Calculated properties

Within PET-OMat-S (machine-learned potential), Ni3Pd2Fe2 (C2/m) is found to have a heat of formation of -0.02 eV/atom.
Within r²SCAN, SnMn2Se4 (I-42m) is found to have a heat of formation of -0.72 eV/atom.
V2TaN3 (R32) was studied in SCAN, where its heat of formation equals -1.33 eV/atom.
Within r²SCAN, ordered TiCo2Ga0.5Al0.5 (I-4m2) (remark: doubtful) is found to have a heat of formation of -0.47 eV/atom.
TiHf2Cu6As6 (P-31m) was studied in SOGGA11 (remark: doubtful: it includes the strain energy of another functional's geometry), where its heat of formation equals -0.57 eV/atom.
Within HSE06, MoHf4Se5Te5 (P3m1) (remark: doubtful: it includes the strain energy of another functional's geometry) is found to have a heat of formation of -1.01 eV/atom.
Ta4Mo3 (C2/m) was studied in PBEsol, where its heat of formation equals -0.17 eV/atom.
ScGaN2 (R-3m) was studied in RPA@r²SCAN, where its heat of formation equals -1.10 eV/atom.
HfTaC2 (C2/m) was studied in rVV10 (remark: doubtful: it includes the strain energy of another functional's geometry), where its heat of formation equals -0.79 eV/atom.
Within HSE06, W4ZrSe10 (P-3m1) (remark: doubtful: it includes the strain energy of another functional's geometry) is found to have a heat of formation of -0.47 eV/atom.
Within r²SCAN, AgNi2RhMg4 (R-3m) is found to have a heat of formation of -0.21 eV/atom.
Within HSE06, ordered Hf0.5Zr0.5Ta3Ge2 (Amm2) (remark: doubtful: it includes the strain energy of another functional's geometry) is found to have a heat of formation of -0.54 eV/atom.
Within SCAN, Pt7W (I4/mmm) (remark: doubtful: it includes the strain energy of another functional's geometry) is found to have a heat of formation of -0.17 eV/atom.
CH3I (P2_1/c) was studied in rVV10, where its heat of formation equals -0.22 eV/atom.
Within GAM, Au2TlKI4 (I222) (remark: doubtful: it includes the strain energy of another functional's geometry) is found to have a heat of formation of -0.73 eV/atom.
NbWO4 (I4_1md) was studied in LDA (remark: doubtful: it includes the strain energy of another functional's geometry), where its heat of formation equals -2.66 eV/atom.
BiAgRbCs (Amm2) was studied in SCAN, where its heat of formation equals -0.39 eV/atom.
Within LDA, Pd2Nb3 (I4/mmm) (remark: doubtful: it includes the strain energy of another functional's geometry) is found to have a heat of formation of -0.27 eV/atom.
Within MS-B86bl, ruthenium monosilicide (RuSi) (Pmmn) is found to have a heat of formation of -0.46 eV/atom. Experiment gives RuSi (phase not stated) a formation enthalpy of -67 kJ/mol (298 K).
VZr8 (I4/mmm) was studied in MACE-MPA-0 (machine-learned potential), where its heat of formation equals 0.11 eV/atom.
InCuNi2 (Pmmn) was studied in PBEsol, where its heat of formation equals -0.10 eV/atom.
Within PBEsol, Ni5Fe2V (I4/mmm) (remark: doubtful) is found to have a heat of formation of -0.09 eV/atom.
HgLi2SiS2Se2 (Ama2) was studied in PET-OMat-S (machine-learned potential), where its heat of formation equals -0.78 eV/atom.
Within WC, ZrNi2Sb2 (I4/mmm) is found to have a heat of formation of -0.17 eV/atom.